Computed values

rhombohedral TaLi<sub>3</sub>SSe<sub>3</sub> (space group R3m, no. 160) | SevenNet-0 (machine-learned potential) | VRH shear modulus G: 7.62 GPa | aggregate Young's modulus Y (VRH): 19.10 GPa | elastic stiffness coefficient c<sub>11</sub>: 24.29 GPa | elastic stiffness coefficient c<sub>12</sub>: 7.40 GPa | elastic stiffness coefficient c<sub>13</sub>: 9.09 GPa | elastic stiffness coefficient c<sub>33</sub>: 17.09 GPa
cubic Co<sub>5</sub>Zr (space group F-43m, no. 216) | MACE-MPA-0 (machine-learned potential) | VRH shear modulus G: 66.62 GPa | aggregate Young's modulus Y (VRH): 178.3 GPa | elastic stiffness coefficient c<sub>11</sub>: 262.7 GPa | elastic stiffness coefficient c<sub>12</sub>: 144.3 GPa | elastic stiffness coefficient c<sub>44</sub>: 72.11 GPa | Poisson's ratio from the Hill-averaged bulk and shear moduli: 0.338
Na3VTe4 (space group I-43m) | DFT-PBEsol | VRH shear modulus G: 3.63 GPa | aggregate Young's modulus Y (VRH): 10.27 GPa | elastic stiffness coefficient c<sub>11</sub>: 31.06 GPa | elastic stiffness coefficient c<sub>12</sub>: 15.04 GPa | elastic stiffness coefficient c<sub>44</sub>: 2.00 GPa | Poisson's ratio from the Hill-averaged bulk and shear moduli: 0.416
MgInAsSe (space group R3m) | DFT-PBEsol | VRH shear modulus G: 19.94 GPa | aggregate Young's modulus Y (VRH): 52.88 GPa | elastic stiffness coefficient c<sub>11</sub>: 86.97 GPa | elastic stiffness coefficient c<sub>12</sub>: 38.49 GPa | elastic stiffness coefficient c<sub>13</sub>: 30.72 GPa
TaRh6Ga (space group P4/mmm) | PET-OMat-S (machine-learned potential) | VRH shear modulus G: 99.15 GPa | aggregate Young's modulus Y (VRH): 258.6 GPa | elastic stiffness coefficient c<sub>11</sub>: 379.4 GPa | elastic stiffness coefficient c<sub>12</sub>: 103.3 GPa | elastic stiffness coefficient c<sub>13</sub>: 178.5 GPa | elastic stiffness coefficient c<sub>33</sub>: 303.2 GPa
tetragonal HgPb<sub>3</sub>Se<sub>4</sub> (space group P4/mmm, no. 123) | GFN1-xTB (tight binding) | VRH shear modulus G: 42.42 GPa | aggregate Young's modulus Y (VRH): 109.6 GPa | elastic stiffness coefficient c<sub>11</sub>: 144.1 GPa | elastic stiffness coefficient c<sub>12</sub>: 109.7 GPa | elastic stiffness coefficient c<sub>13</sub>: 12.21 GPa | elastic stiffness coefficient c<sub>33</sub>: 231.0 GPa
tetragonal Al<sub>2</sub>Cu<sub>2</sub>Co (space group I4/mmm, no. 139) | EAM (force field) | VRH shear modulus G: 33.18 GPa | aggregate Young's modulus Y (VRH): 89.08 GPa | elastic stiffness coefficient c<sub>11</sub>: 135.3 GPa | elastic stiffness coefficient c<sub>12</sub>: 56.73 GPa | elastic stiffness coefficient c<sub>13</sub>: 87.52 GPa | elastic stiffness coefficient c<sub>33</sub>: 115.2 GPa
orthorhombic RuInO<sub>3</sub> (space group Pnma, no. 62) | SevenNet-0 (machine-learned potential) | VRH shear modulus G: 32.78 GPa | aggregate Young's modulus Y (VRH): 91.91 GPa | Poisson's ratio from the Hill-averaged bulk and shear moduli: 0.402 | isotropic aggregate V<sub>P</sub>: 5.152 km/s | transverse acoustic velocity v<sub>T</sub> in polycrystalline form: 2.086 km/s | Θ<sub>D</sub> (elastic): 310.4 K
Mg2HgZnTe4 (space group Pm) | SevenNet-l3i5 (machine-learned potential) | VRH shear modulus G: 13.34 GPa | aggregate Young's modulus Y (VRH): 35.46 GPa | Poisson's ratio from the Hill-averaged bulk and shear moduli: 0.329 | isotropic aggregate V<sub>P</sub>: 3.217 km/s | transverse acoustic velocity v<sub>T</sub> in polycrystalline form: 1.625 km/s | Θ<sub>D</sub> (elastic): 167.6 K
Sr2Fe3O5 (space group Immm) | MACE-MPA-0 (machine-learned potential) | VRH shear modulus G: 39.98 GPa | aggregate Young's modulus Y (VRH): 105.1 GPa | Poisson's ratio from the Hill-averaged bulk and shear moduli: 0.314 | isotropic aggregate V<sub>P</sub>: 5.348 km/s | transverse acoustic velocity v<sub>T</sub> in polycrystalline form: 2.784 km/s | Θ<sub>D</sub> (elastic): 388.5 K
hexagonal CuNiBa<sub>2</sub>As<sub>2</sub> (space group P-6m2, no. 187) | MACE-MPA-0 (machine-learned potential) | VRH shear modulus G: 34.23 GPa | aggregate Young's modulus Y (VRH): 84.19 GPa | elastic stiffness coefficient c<sub>11</sub>: 106.6 GPa | elastic stiffness coefficient c<sub>12</sub>: 33.13 GPa | elastic stiffness coefficient c<sub>13</sub>: 27.33 GPa | elastic stiffness coefficient c<sub>33</sub>: 83.09 GPa
hexagonal AgScO<sub>2</sub> (space group P6<sub>3</sub>/mmc, no. 194) | PET-MAD-S 1.6 (machine-learned potential) | VRH shear modulus G: 36.92 GPa | aggregate Young's modulus Y (VRH): 101.2 GPa | elastic stiffness coefficient c<sub>11</sub>: 214.1 GPa | elastic stiffness coefficient c<sub>12</sub>: 64.96 GPa | elastic stiffness coefficient c<sub>13</sub>: 76.32 GPa | elastic stiffness coefficient c<sub>33</sub>: 338.0 GPa
tetragonal Al<sub>5</sub>Cu<sub>2</sub>Ni<sub>2</sub>Ru (space group P4mm, no. 99) | PET-OMat-S (machine-learned potential) | VRH shear modulus G: 72.15 GPa | aggregate Young's modulus Y (VRH): 185.8 GPa | elastic stiffness coefficient c<sub>11</sub>: 200.9 GPa | elastic stiffness coefficient c<sub>12</sub>: 125.5 GPa | elastic stiffness coefficient c<sub>13</sub>: 110.0 GPa | elastic stiffness coefficient c<sub>33</sub>: 219.4 GPa
orthorhombic Nb<sub>2</sub>MgS<sub>4</sub> (space group Imm2, no. 44), at 4 gigapascals | DFT-r2SCAN | VRH shear modulus G: 27.04 GPa | aggregate Young's modulus Y (VRH): 75.09 GPa | Poisson's ratio from the Hill-averaged bulk and shear moduli: 0.389 | isotropic aggregate V<sub>P</sub>: 5.732 km/s | transverse acoustic velocity v<sub>T</sub> in polycrystalline form: 2.447 km/s
CsKZnPb (space group Ama2) | PET-OMat-S (machine-learned potential) | VRH shear modulus G: 4.50 GPa | aggregate Young's modulus Y (VRH): 11.78 GPa | Poisson's ratio from the Hill-averaged bulk and shear moduli: 0.308 | isotropic aggregate V<sub>P</sub>: 1.947 km/s | transverse acoustic velocity v<sub>T</sub> in polycrystalline form: 1.026 km/s | Θ<sub>D</sub> (elastic): 97.37 K
hexagonal HgCaPH (space group P6<sub>3</sub>mc, no. 186) | MACE-MPA-0 (machine-learned potential) | VRH shear modulus G: 28.51 GPa | aggregate Young's modulus Y (VRH): 72.49 GPa | elastic stiffness coefficient c<sub>11</sub>: 92.09 GPa | elastic stiffness coefficient c<sub>12</sub>: 39.62 GPa | elastic stiffness coefficient c<sub>13</sub>: 33.01 GPa | elastic stiffness coefficient c<sub>33</sub>: 82.01 GPa
Ca4Au4Si3Ge (space group R3) | MACE-MPA-0 (machine-learned potential) | VRH shear modulus G: 9.10 GPa | aggregate Young's modulus Y (VRH): 25.99 GPa | elastic stiffness coefficient c<sub>11</sub>: 78.83 GPa | elastic stiffness coefficient c<sub>12</sub>: 53.11 GPa | elastic stiffness coefficient c<sub>13</sub>: 49.42 GPa | elastic stiffness coefficient c<sub>33</sub>: 79.88 GPa
monoclinic Ag<sub>3</sub>Cs<sub>2</sub>I<sub>2</sub>Br<sub>3</sub> (space group C2/m, no. 12) | SevenNet-0 (machine-learned potential) | VRH shear modulus G: 3.77 GPa | aggregate Young's modulus Y (VRH): 9.79 GPa | Poisson's ratio from the Hill-averaged bulk and shear moduli: 0.297 | isotropic aggregate V<sub>P</sub>: 1.686 km/s | transverse acoustic velocity v<sub>T</sub> in polycrystalline form: 0.907 km/s | Θ<sub>D</sub> (elastic): 88.75 K
tetragonal Ni<sub>3</sub>Pt<sub>12</sub>Co (space group P4/mmm, no. 123) | EAM (force field) | VRH shear modulus G: 75.85 GPa | aggregate Young's modulus Y (VRH): 208.0 GPa | elastic stiffness coefficient c<sub>11</sub>: 338.7 GPa | elastic stiffness coefficient c<sub>12</sub>: 235.1 GPa | elastic stiffness coefficient c<sub>13</sub>: 235.0 GPa | elastic stiffness coefficient c<sub>33</sub>: 338.5 GPa
orthorhombic ordered In<sub>0.25</sub>Ga<sub>0.75</sub>P<sub>0.25</sub>Sb<sub>0.75</sub> (space group Amm2, no. 38) | DFT-PBEsol | VRH shear modulus G: 29.70 GPa | aggregate Young's modulus Y (VRH): 75.34 GPa | Poisson's ratio from the Hill-averaged bulk and shear moduli: 0.268 | estimated Vickers hardness (empirical correlation): 4.485 GPa | isotropic aggregate V<sub>P</sub>: 4.168 km/s | transverse acoustic velocity v<sub>T</sub> in polycrystalline form: 2.346 km/s
chalcopyrite BeCN<sub>2</sub> (space group I-42d, no. 122) | DFT-r2SCAN | VRH shear modulus G: 306.6 GPa | aggregate Young's modulus Y (VRH): 702.5 GPa | elastic stiffness coefficient c<sub>11</sub>: 659.0 GPa | elastic stiffness coefficient c<sub>12</sub>: 104.6 GPa | elastic stiffness coefficient c<sub>13</sub>: 213.1 GPa
monoclinic Sc<sub>3</sub>Ca<sub>2</sub>O<sub>6</sub> (space group C2/m, no. 12) | MACE-MPA-0 (machine-learned potential) | VRH shear modulus G: 66.94 GPa | aggregate Young's modulus Y (VRH): 162.6 GPa | Poisson's ratio from the Hill-averaged bulk and shear moduli: 0.215 | isotropic aggregate V<sub>P</sub>: 7.240 km/s | transverse acoustic velocity v<sub>T</sub> in polycrystalline form: 4.363 km/s | Θ<sub>D</sub> (elastic): 605.5 K
trigonal La<sub>2</sub>NOCl (space group P3m1, no. 156), at the lattice parameters of Ac<sub>2</sub>NOCl | DFT-PBEsol | VRH shear modulus G: 21.46 GPa | aggregate Young's modulus Y (VRH): 53.10 GPa | elastic stiffness coefficient c<sub>11</sub>: 84.24 GPa | elastic stiffness coefficient c<sub>12</sub>: 33.23 GPa | elastic stiffness coefficient c<sub>13</sub>: 10.18 GPa
triclinic Ca<sub>2</sub>Se<sub>3</sub> (space group P-1, no. 2) | PET-OMAD-S (machine-learned potential) | VRH shear modulus G: 19.67 GPa | aggregate Young's modulus Y (VRH): 51.49 GPa | Poisson's ratio from the Hill-averaged bulk and shear moduli: 0.309 | isotropic aggregate V<sub>P</sub>: 4.153 km/s | transverse acoustic velocity v<sub>T</sub> in polycrystalline form: 2.184 km/s | Θ<sub>D</sub> (elastic): 246.9 K
trigonal SnBr<sub>2</sub> (space group P-3m1, no. 164), at the lattice parameters of GeBr<sub>2</sub> | r2SCAN+rVV10 | VRH shear modulus G: 11.50 GPa | aggregate Young's modulus Y (VRH): 31.35 GPa | elastic stiffness coefficient c<sub>11</sub>: 53.18 GPa | elastic stiffness coefficient c<sub>12</sub>: 25.88 GPa | elastic stiffness coefficient c<sub>13</sub>: 32.49 GPa
trigonal Nb<sub>3</sub>Ti<sub>3</sub>CN<sub>5</sub> (space group P3m1, no. 156) | MACE-MPA-0 (machine-learned potential) | VRH shear modulus G: 132.8 GPa | aggregate Young's modulus Y (VRH): 345.4 GPa | elastic stiffness coefficient c<sub>11</sub>: 458.2 GPa | elastic stiffness coefficient c<sub>12</sub>: 187.3 GPa | elastic stiffness coefficient c<sub>13</sub>: 223.0 GPa | elastic stiffness coefficient c<sub>33</sub>: 415.4 GPa
tetragonal NbTiAs (space group P4/nmm, no. 129) | PET-OMat-S (machine-learned potential) | VRH shear modulus G: 67.57 GPa | aggregate Young's modulus Y (VRH): 175.3 GPa | elastic stiffness coefficient c<sub>11</sub>: 233.5 GPa | elastic stiffness coefficient c<sub>12</sub>: 104.4 GPa | elastic stiffness coefficient c<sub>13</sub>: 84.55 GPa | elastic stiffness coefficient c<sub>33</sub>: 286.2 GPa
orthorhombic GaInSrO<sub>4</sub> (space group Imma, no. 74) | SevenNet-l3i5 (machine-learned potential) | VRH shear modulus G: 30.66 GPa | aggregate Young's modulus Y (VRH): 84.61 GPa | Poisson's ratio from the Hill-averaged bulk and shear moduli: 0.380 | isotropic aggregate V<sub>P</sub>: 5.325 km/s | transverse acoustic velocity v<sub>T</sub> in polycrystalline form: 2.343 km/s | Θ<sub>D</sub> (elastic): 324.6 K
tetragonal Fe<sub>2</sub>MgB<sub>2</sub> (space group I4/mmm, no. 139) | MACE-MPA-0 (machine-learned potential) (remark: not the ground state) | VRH shear modulus G: 66.28 GPa | aggregate Young's modulus Y (VRH): 171.8 GPa | elastic stiffness coefficient c<sub>11</sub>: 202.3 GPa | elastic stiffness coefficient c<sub>12</sub>: 141.9 GPa | elastic stiffness coefficient c<sub>13</sub>: 95.45 GPa | elastic stiffness coefficient c<sub>33</sub>: 198.2 GPa
orthorhombic Pt<sub>8</sub>TaZr (space group Cmmm, no. 65) | MACE-MPA-0 (machine-learned potential) | VRH shear modulus G: 56.55 GPa | aggregate Young's modulus Y (VRH): 156.2 GPa | Poisson's ratio from the Hill-averaged bulk and shear moduli: 0.381 | isotropic aggregate V<sub>P</sub>: 3.970 km/s | transverse acoustic velocity v<sub>T</sub> in polycrystalline form: 1.742 km/s | Θ<sub>D</sub> (elastic): 230.8 K
monoclinic AgH<sub>4</sub>C<sub>2</sub>N<sub>3</sub>Te<sub>2</sub> (space group P2<sub>1</sub>/c, no. 14) | SevenNet-0+D3(BJ) (machine-learned potential) (remark: doubtful: it relaxed to a cell whose proportions differ from the given one's by over 8%) | VRH shear modulus G: 6.29 GPa | aggregate Young's modulus Y (VRH): 17.00 GPa | Poisson's ratio from the Hill-averaged bulk and shear moduli: 0.352
orthorhombic Cu<sub>5</sub>AuAg<sub>2</sub> (space group Immm, no. 71) | MACE-MPA-0 (machine-learned potential) | VRH shear modulus G: 37.60 GPa | aggregate Young's modulus Y (VRH): 101.9 GPa | largest normal-mode wavenumber at the simulation cell's Brillouin-zone center: 198.1 cm^-1 | energy relative to the Cmmm ordering: -7.595 meV atom⁻¹ | Poisson's ratio from the Hill-averaged bulk and shear moduli: 0.355 | isotropic aggregate V<sub>P</sub>: 3.982 km/s